{"compound": "4H-SiC", "system": "boron replacing carbon paired with boron replacing carbon (B_C–B_C), 4H structure, charge state 0, at the carbon site coordinated by 4 silicon atoms at 1.89 Å", "method": "DFT-r2SCAN", "remark": "such values missed their lab check", "C 1s core-electron binding energy shift ΔCEBE referenced to defect-free bulk (initial-state model, mean of 2 atoms at a distance of 2.7 Å from the defect centre) [eV]": -0.21, "C 1s core-electron binding energy shift ΔCEBE referenced to defect-free bulk (initial-state model, mean of 2 atoms at a distance of 3.5 Å from the defect centre) [eV]": -0.10, "initial-state shift in C 1s core-electron binding energy (ΔCEBE) from its perfect-crystal value, for a single atom 4.0 Å from the defect center [eV]": -0.05, "C 1s core-electron binding energy shift ΔCEBE referenced to defect-free bulk (initial-state model, mean of 2 atoms at a distance of 4.1 Å from the defect centre) [eV]": -0.08, "C 1s core-electron binding energy shift ΔCEBE referenced to defect-free bulk (initial-state model, mean of 2 atoms at a distance of 4.6 Å from the defect centre) [eV]": 0.29}
{"compound": "cubic diamond (C)", "system": "substitutional sulfur impurity paired with a substitutional sulfur impurity (S_C–S_C), net charge +2 e", "method": "DFT-r2SCAN", "remark": "such values missed their lab check; one k-point can split like atoms by about 0.3 eV", "C 1s core-electron binding energy shift ΔCEBE referenced to defect-free bulk (initial-state model, mean of 3 atoms at a distance of 2.0 Å from the defect centre) [eV]": 2.26, "C 1s core-electron binding energy shift ΔCEBE referenced to defect-free bulk (initial-state model, mean of 3 atoms at a distance of 2.2 Å from the defect centre) [eV]": 2.57, "C 1s core-electron binding energy shift ΔCEBE referenced to defect-free bulk (initial-state model, mean of 2 atoms at a distance of 2.7 Å from the defect centre) [eV]": 1.93, "C 1s core-electron binding energy shift ΔCEBE referenced to defect-free bulk (initial-state model, mean of 3 atoms at a distance of 3.1 Å from the defect centre) [eV]": 1.67, "C 1s core-electron binding energy shift ΔCEBE referenced to defect-free bulk (initial-state model, mean of 3 atoms at a distance of 3.4 Å from the defect centre) [eV]": 1.64, "C 1s core-electron binding energy shift ΔCEBE referenced to defect-free bulk (initial-state model, mean of 2 atoms at a distance of 3.5 Å from the defect centre) [eV]": 1.38}